Simulation summary

[ωB97M-V//ωB97X-D3(BJ)] the gas-phase dissociative electron attachment e⁻ + Ge(NMe2)3 → Ge(NMe2)2⁻ + NMe2 (remark: not checked against measurements): 0 K thermochemical limit for the reaction = 0.97 eV